Relaxed structures from a DFT study of interstitial O at the perfect basal screw dislocation in AlN (P63mc)

They can include metastable forms and reference structures, such as a clean host or a free molecule. Learned potentials proposed many of the starting structures, and made any amorphous part.

The defect in the perfect supercell (Al288N288O, charge +3, net moment 1 μB), relaxed in r2SCAN:
577
Lattice="16.144 -14.9349 0 16.144 14.9349 0 0 0 12.4276" pbc="T T T"
N 17.957 -13.107 0.001
Al 14.344 -12.462 0.001
N 14.352 -10.564 0.001
N 19.732 -10.572 0.001
Al 12.557 -9.973 0.001
Al 17.942 -9.966 0.001
N 12.559 -8.072 0.001
N 17.939 -8.071 0.001
N 23.319 -8.055 0.001
Al 8.972 -7.486 0.001
Al 14.352 -7.484 0.001
Al 19.731 -7.475 0.001
N 8.971 -5.583 0.001
N 14.352 -5.583 0.001
N 19.729 -5.577 0.001
N 25.108 -5.575 0.001
Al 7.18 -4.998 0.001
Al 12.559 -4.996 0.001
Al 17.937 -4.989 0.001
Al 23.313 -4.99 0.001
N 7.176 -3.091 0.001
N 12.559 -3.095 0.001
N 17.936 -3.089 0.001
N 23.313 -3.089 0.001
N 28.682 -3.098 0.001
Al 3.502 -2.863 0.001
Al 8.977 -2.507 0.001
Al 14.352 -2.506 0.001
Al 19.729 -2.501 0.001
Al 25.105 -2.503 0.001
O 3.017 -1.086 0
N 8.991 -0.604 0.001
N 14.355 -0.604 0.001
N 19.73 -0.6 0.001
N 25.107 -0.601 0.001
N 30.472 -0.611 0.001
N 4.114 -0.261 0.001
Al 1.52 -0.019 0.001
Al 7.213 -0.007 0.001
Al 12.564 -0.018 0.001
Al 17.938 -0.014 0.001
Al 23.314 -0.013 0.001
Al 28.679 -0.018 0.001
N 7.182 1.894 0.001
N 12.557 1.884 0.001
N 17.937 1.888 0.001
N 23.317 1.89 0.001
N 28.697 1.883 0.001
Al 3.612 2.466 0.001
Al 8.983 2.479 0.001
Al 14.351 2.469 0.001
Al 19.731 2.476 0.001
Al 25.11 2.473 0.001
N 8.972 4.379 0.001
N 14.346 4.369 0.001
N 19.73 4.38 0.001
N 25.114 4.375 0.001
Al 7.186 4.988 0.001
Al 12.553 4.959 0.001
Al 17.936 4.962 0.001
Al 23.32 4.96 0.001
N 12.547 6.86 0.001
N 17.933 6.871 0.001
N 23.322 6.861 0.001
Al 14.341 7.44 0.001
Al 8.968 7.461 0.001
Al 19.727 7.454 0.001
N 14.338 9.341 0.001
N 19.717 9.386 0.001
Al 12.544 9.935 0.001
Al 17.868 9.851 0.001
N 17.827 11.726 0.001
Al 14.327 12.416 0.001
N 17.046 -10.57 1.55
N 15.246 -13.056 1.553
Al 17.041 -12.462 1.562
N 11.661 -10.561 1.554
Al 15.248 -9.973 1.553
Al 20.63 -9.966 1.555
N 9.868 -8.072 1.555
N 15.25 -8.074 1.554
N 20.627 -8.068 1.553
Al 11.662 -7.485 1.554
Al 17.041 -7.478 1.553
Al 22.42 -7.475 1.556
N 6.285 -5.59 1.556
N 11.662 -5.583 1.554
N 17.041 -5.579 1.554
N 22.418 -5.576 1.555
Al 9.869 -4.998 1.555
Al 15.248 -4.993 1.554
Al 20.625 -4.988 1.554
Al 26.002 -4.991 1.555
N 4.485 -3.114 1.554
N 9.869 -3.095 1.555
N 15.247 -3.092 1.555
N 20.625 -3.088 1.554
N 25.999 -3.09 1.555
Al 6.287 -2.511 1.555
Al 11.665 -2.508 1.555
Al 17.041 -2.503 1.554
Al 22.417 -2.501 1.554
Al 27.791 -2.508 1.556
N 0.819 -0.629 1.589
N 6.361 -0.605 1.589
N 11.67 -0.606 1.555
N 17.042 -0.602 1.554
N 22.419 -0.599 1.554
N 27.792 -0.605 1.557
Al 9.883 -0.017 1.557
Al 15.25 -0.017 1.555
Al 20.626 -0.013 1.554
Al 26 -0.016 1.555
Al 31.327 -0.022 1.578
N 9.87 1.886 1.557
N 15.247 1.886 1.555
N 20.627 1.889 1.554
N 26.007 1.886 1.555
N 4.52 1.955 1.593
Al 6.321 2.52 1.562
Al 11.665 2.473 1.556
Al 17.041 2.473 1.554
Al 22.42 2.476 1.554
Al 27.8 2.473 1.555
N 6.291 4.402 1.555
N 11.658 4.374 1.555
N 17.039 4.376 1.554
N 22.421 4.379 1.554
Al 9.867 4.968 1.556
Al 15.241 4.952 1.555
Al 20.627 4.964 1.554
Al 26.01 4.961 1.554
N 9.861 6.867 1.555
N 15.234 6.851 1.556
N 20.626 6.873 1.553
Al 11.654 7.45 1.555
Al 17.026 7.425 1.567
Al 22.428 7.443 1.555
N 17.013 9.318 1.576
N 11.651 9.351 1.556
Al 15.223 9.922 1.561
Al 20.641 9.905 1.58
N 15.211 11.824 1.562
Al 16.998 12.392 1.564
Al 4.659 0.103 1.749
N 17.944 -13.053 3.106
Al 14.347 -12.461 3.11
N 14.353 -10.562 3.107
N 19.729 -10.541 3.115
Al 12.558 -9.973 3.107
Al 17.934 -9.963 3.109
N 12.559 -8.072 3.108
N 17.935 -8.067 3.107
N 23.317 -8.06 3.111
Al 8.971 -7.486 3.109
Al 14.352 -7.484 3.107
Al 19.73 -7.478 3.107
N 8.972 -5.584 3.109
N 14.352 -5.583 3.108
N 19.729 -5.578 3.107
N 25.107 -5.577 3.108
Al 7.181 -5 3.112
Al 12.559 -4.997 3.108
Al 17.936 -4.991 3.108
Al 23.314 -4.989 3.108
N 7.177 -3.097 3.109
N 12.559 -3.095 3.109
N 17.936 -3.09 3.108
N 23.313 -3.088 3.108
N 28.683 -3.098 3.112
Al 3.583 -2.51 3.1
Al 8.978 -2.512 3.111
Al 14.353 -2.506 3.108
Al 19.729 -2.501 3.108
Al 25.105 -2.503 3.109
N 3.596 -0.598 3.099
N 9.003 -0.61 3.119
N 14.355 -0.604 3.108
N 19.73 -0.6 3.107
N 25.106 -0.601 3.109
N 30.464 -0.612 3.126
Al 1.784 -0.017 3.104
Al 7.236 -0.01 3.143
Al 12.564 -0.018 3.109
Al 17.938 -0.014 3.107
Al 23.313 -0.013 3.108
Al 28.678 -0.017 3.116
N 7.19 1.891 3.115
N 12.558 1.884 3.109
N 17.938 1.888 3.108
N 23.317 1.889 3.108
N 28.698 1.885 3.108
Al 3.582 2.51 3.132
Al 8.984 2.482 3.113
Al 14.352 2.47 3.109
Al 19.732 2.474 3.108
Al 25.11 2.474 3.108
N 8.971 4.38 3.11
N 14.347 4.371 3.11
N 19.732 4.376 3.107
N 25.113 4.375 3.108
Al 7.181 4.98 3.115
Al 12.554 4.96 3.109
Al 17.936 4.954 3.111
Al 23.319 4.961 3.109
N 12.549 6.861 3.109
N 17.935 6.853 3.114
N 23.32 6.862 3.11
Al 14.341 7.443 3.111
Al 19.726 7.44 3.114
Al 8.967 7.458 3.109
N 14.335 9.344 3.115
N 19.724 9.343 3.115
Al 12.543 9.936 3.111
Al 17.929 9.927 3.11
N 17.934 11.836 3.102
Al 14.328 12.42 3.116
N 15.247 -13.054 4.66
Al 17.038 -12.462 4.663
N 11.661 -10.56 4.661
N 17.042 -10.563 4.66
Al 15.247 -9.972 4.662
Al 20.63 -9.956 4.666
N 9.868 -8.072 4.662
N 15.248 -8.072 4.662
N 20.627 -8.061 4.663
Al 11.662 -7.486 4.662
Al 17.04 -7.479 4.662
Al 22.42 -7.472 4.663
N 6.276 -5.583 4.662
N 11.662 -5.584 4.662
N 17.041 -5.58 4.661
N 22.418 -5.574 4.662
Al 9.87 -4.999 4.663
Al 15.248 -4.994 4.661
Al 20.624 -4.989 4.661
Al 26.001 -4.992 4.663
N 4.481 -3.091 4.656
N 9.87 -3.097 4.664
N 15.248 -3.093 4.661
N 20.624 -3.088 4.661
N 26 -3.091 4.663
Al 6.28 -2.509 4.661
Al 11.665 -2.509 4.663
Al 17.041 -2.504 4.661
Al 22.416 -2.501 4.661
Al 27.791 -2.507 4.665
N 0.896 -0.608 4.659
N 6.282 -0.601 4.662
N 11.673 -0.607 4.665
N 17.043 -0.602 4.661
N 22.418 -0.6 4.661
N 27.79 -0.605 4.667
Al 4.486 -0.015 4.683
Al 9.888 -0.016 4.67
Al 15.251 -0.018 4.661
Al 20.625 -0.014 4.661
Al 25.999 -0.015 4.663
Al 31.384 -0.021 4.663
N 4.487 1.885 4.665
N 9.873 1.885 4.665
N 15.248 1.884 4.662
N 20.627 1.888 4.661
N 26.008 1.887 4.662
Al 6.284 2.482 4.665
Al 11.666 2.474 4.663
Al 17.041 2.47 4.662
Al 22.42 2.474 4.662
Al 27.801 2.473 4.662
N 6.277 4.38 4.661
N 11.659 4.375 4.663
N 17.039 4.371 4.663
N 22.422 4.375 4.662
Al 9.867 4.967 4.663
Al 15.246 4.958 4.662
Al 20.628 4.959 4.663
Al 26.011 4.961 4.661
N 9.861 6.867 4.662
N 15.243 6.86 4.662
N 20.629 6.861 4.663
Al 17.036 7.445 4.664
Al 22.422 7.448 4.662
Al 11.654 7.451 4.663
N 17.034 9.348 4.664
N 11.65 9.352 4.664
Al 15.239 9.933 4.662
Al 20.627 9.937 4.664
N 15.241 11.837 4.661
Al 17.034 12.423 4.662
N 17.939 -13.052 6.215
Al 14.349 -12.464 6.215
N 14.352 -10.563 6.215
N 19.732 -10.557 6.215
Al 12.558 -9.974 6.215
Al 17.937 -9.969 6.215
N 12.559 -8.073 6.215
N 17.937 -8.069 6.215
N 23.315 -8.066 6.215
Al 8.97 -7.486 6.215
Al 14.352 -7.484 6.215
Al 19.729 -7.474 6.215
N 8.969 -5.584 6.215
N 14.352 -5.583 6.215
N 19.728 -5.575 6.215
N 25.105 -5.578 6.215
Al 7.176 -4.997 6.215
Al 12.559 -4.997 6.215
Al 17.936 -4.99 6.215
Al 23.313 -4.988 6.215
N 7.175 -3.093 6.215
N 12.56 -3.096 6.215
N 17.936 -3.089 6.215
N 23.312 -3.087 6.215
N 28.694 -3.094 6.215
Al 3.583 -2.515 6.215
Al 8.973 -2.509 6.215
Al 14.354 -2.507 6.215
Al 19.729 -2.502 6.215
Al 25.103 -2.503 6.215
N 3.581 -0.612 6.215
N 8.975 -0.605 6.215
N 14.358 -0.606 6.215
N 19.731 -0.601 6.215
N 25.104 -0.601 6.215
N 30.49 -0.608 6.215
Al 1.786 -0.018 6.215
Al 7.184 -0.013 6.215
Al 12.57 -0.018 6.215
Al 17.938 -0.016 6.215
Al 23.312 -0.014 6.215
Al 28.694 -0.018 6.215
N 7.179 1.887 6.215
N 12.561 1.884 6.215
N 17.938 1.885 6.215
N 23.317 1.888 6.215
N 28.7 1.884 6.215
Al 3.587 2.481 6.215
Al 8.974 2.477 6.215
Al 14.354 2.471 6.215
Al 19.731 2.472 6.215
Al 25.11 2.474 6.215
N 8.967 4.377 6.215
N 14.349 4.373 6.215
N 19.73 4.374 6.215
N 25.113 4.376 6.215
Al 7.175 4.97 6.215
Al 12.556 4.962 6.215
Al 17.937 4.959 6.215
Al 23.319 4.961 6.215
N 12.552 6.863 6.215
N 17.936 6.862 6.215
N 23.32 6.864 6.215
Al 14.345 7.447 6.215
Al 19.73 7.448 6.215
Al 8.964 7.456 6.215
N 14.343 9.35 6.215
N 19.728 9.353 6.215
Al 12.549 9.938 6.215
Al 17.932 9.935 6.215
N 17.934 11.838 6.215
Al 14.343 12.425 6.215
Al 4.486 -0.015 7.747
N 15.247 -13.054 7.769
Al 17.038 -12.462 7.767
N 11.661 -10.56 7.768
N 17.042 -10.563 7.769
Al 15.247 -9.972 7.768
Al 20.63 -9.956 7.764
N 9.868 -8.072 7.768
N 15.248 -8.072 7.768
N 20.627 -8.061 7.767
Al 11.662 -7.486 7.768
Al 17.04 -7.479 7.768
Al 22.42 -7.472 7.767
N 6.276 -5.583 7.768
N 11.662 -5.584 7.768
N 17.041 -5.58 7.768
N 22.418 -5.574 7.768
Al 9.869 -4.999 7.767
Al 15.248 -4.994 7.769
Al 20.624 -4.989 7.769
Al 26.001 -4.992 7.767
N 4.481 -3.091 7.774
N 9.87 -3.097 7.766
N 15.248 -3.093 7.769
N 20.624 -3.088 7.769
N 26 -3.091 7.766
Al 6.28 -2.509 7.769
Al 11.665 -2.509 7.767
Al 17.041 -2.504 7.769
Al 22.416 -2.501 7.769
Al 27.791 -2.507 7.765
N 0.896 -0.608 7.771
N 6.282 -0.602 7.767
N 11.673 -0.607 7.765
N 17.043 -0.602 7.769
N 22.418 -0.6 7.769
N 27.79 -0.605 7.763
Al 9.888 -0.016 7.76
Al 15.251 -0.018 7.769
Al 20.625 -0.014 7.769
Al 25.999 -0.015 7.766
Al 31.384 -0.021 7.766
N 4.487 1.885 7.765
N 9.873 1.885 7.765
N 15.248 1.884 7.768
N 20.627 1.888 7.769
N 26.008 1.887 7.768
Al 6.284 2.482 7.765
Al 11.666 2.474 7.767
Al 17.041 2.47 7.768
Al 22.42 2.474 7.768
Al 27.801 2.473 7.767
N 6.277 4.38 7.769
N 11.659 4.375 7.767
N 17.039 4.371 7.767
N 22.422 4.375 7.768
Al 9.867 4.967 7.766
Al 15.246 4.958 7.768
Al 20.628 4.959 7.767
Al 26.011 4.961 7.768
N 9.861 6.867 7.767
N 15.243 6.86 7.767
N 20.629 6.861 7.767
Al 17.036 7.445 7.766
Al 22.422 7.449 7.768
Al 11.654 7.451 7.767
N 17.034 9.348 7.766
N 11.65 9.352 7.766
Al 15.239 9.933 7.767
Al 20.627 9.937 7.766
N 15.241 11.837 7.768
Al 17.034 12.423 7.768
N 17.944 -13.053 9.323
Al 14.346 -12.461 9.319
N 14.353 -10.562 9.323
N 19.729 -10.541 9.315
Al 12.557 -9.973 9.322
Al 17.934 -9.963 9.321
N 12.559 -8.072 9.322
N 17.935 -8.067 9.323
N 23.317 -8.06 9.319
Al 8.971 -7.486 9.321
Al 14.352 -7.484 9.322
Al 19.73 -7.478 9.323
N 8.972 -5.584 9.321
N 14.352 -5.583 9.322
N 19.729 -5.578 9.322
N 25.107 -5.577 9.321
Al 7.181 -5 9.318
Al 12.559 -4.997 9.322
Al 17.936 -4.991 9.322
Al 23.314 -4.989 9.322
N 7.178 -3.097 9.321
N 12.559 -3.095 9.322
N 17.936 -3.09 9.322
N 23.313 -3.088 9.322
N 28.683 -3.098 9.318
Al 3.583 -2.51 9.329
Al 8.978 -2.512 9.319
Al 14.353 -2.506 9.322
Al 19.729 -2.501 9.322
Al 25.105 -2.503 9.321
N 3.596 -0.598 9.33
N 9.003 -0.61 9.31
N 14.355 -0.604 9.322
N 19.73 -0.6 9.322
N 25.106 -0.601 9.32
N 30.464 -0.612 9.303
Al 1.784 -0.017 9.325
Al 7.236 -0.01 9.287
Al 12.564 -0.018 9.321
Al 17.938 -0.014 9.322
Al 23.313 -0.013 9.322
Al 28.678 -0.017 9.313
N 7.19 1.891 9.315
N 12.558 1.884 9.321
N 17.938 1.888 9.323
N 23.317 1.889 9.322
N 28.698 1.885 9.322
Al 3.582 2.51 9.297
Al 8.984 2.482 9.317
Al 14.352 2.47 9.321
Al 19.732 2.474 9.322
Al 25.11 2.474 9.322
N 8.971 4.38 9.32
N 14.347 4.371 9.319
N 19.732 4.376 9.322
N 25.113 4.375 9.322
Al 7.181 4.98 9.315
Al 12.554 4.96 9.321
Al 17.936 4.954 9.319
Al 23.319 4.961 9.32
N 12.549 6.861 9.32
N 17.935 6.853 9.316
N 23.32 6.862 9.32
Al 14.341 7.443 9.319
Al 19.727 7.44 9.316
Al 8.966 7.458 9.321
N 14.335 9.344 9.314
N 19.724 9.343 9.314
Al 12.543 9.936 9.319
Al 17.929 9.927 9.319
N 17.934 11.836 9.328
Al 14.328 12.42 9.313
Al 4.659 0.103 10.681
N 0.819 -0.629 10.841
N 6.361 -0.605 10.84
N 4.52 1.955 10.836
Al 20.641 9.904 10.85
N 15.246 -13.056 10.876
Al 17.041 -12.462 10.867
N 11.661 -10.561 10.875
N 17.046 -10.57 10.88
Al 15.248 -9.973 10.877
Al 20.631 -9.966 10.874
N 9.868 -8.072 10.875
N 15.25 -8.074 10.876
N 20.627 -8.068 10.877
Al 11.662 -7.485 10.875
Al 17.041 -7.478 10.876
Al 22.42 -7.475 10.874
N 6.285 -5.59 10.874
N 11.662 -5.583 10.875
N 17.041 -5.579 10.876
N 22.418 -5.576 10.874
Al 9.869 -4.998 10.875
Al 15.248 -4.993 10.876
Al 20.625 -4.988 10.875
Al 26.002 -4.991 10.874
N 4.485 -3.115 10.875
N 9.869 -3.095 10.875
N 15.247 -3.092 10.876
N 20.625 -3.088 10.875
N 25.999 -3.09 10.874
Al 6.287 -2.511 10.874
Al 11.665 -2.508 10.875
Al 17.041 -2.503 10.876
Al 22.417 -2.501 10.875
Al 27.791 -2.508 10.873
N 11.67 -0.606 10.875
N 17.042 -0.602 10.875
N 22.419 -0.6 10.875
N 27.792 -0.605 10.872
Al 9.883 -0.017 10.873
Al 15.25 -0.017 10.875
Al 20.626 -0.013 10.876
Al 26 -0.016 10.874
Al 31.327 -0.021 10.851
N 9.87 1.886 10.873
N 15.247 1.886 10.875
N 20.627 1.889 10.876
N 26.007 1.886 10.875
Al 6.321 2.52 10.868
Al 11.665 2.473 10.874
Al 17.041 2.473 10.876
Al 22.42 2.476 10.875
Al 27.8 2.473 10.875
N 6.291 4.402 10.875
N 11.658 4.374 10.874
N 17.039 4.376 10.876
N 22.421 4.379 10.875
Al 9.867 4.968 10.874
Al 15.241 4.952 10.875
Al 20.627 4.964 10.876
Al 26.01 4.961 10.875
N 9.861 6.867 10.875
N 15.234 6.851 10.874
N 20.626 6.873 10.877
Al 11.654 7.45 10.874
Al 17.026 7.425 10.863
Al 22.428 7.443 10.875
N 17.013 9.318 10.853
N 11.651 9.351 10.874
Al 15.223 9.922 10.869
N 15.211 11.824 10.868
Al 16.998 12.392 10.865
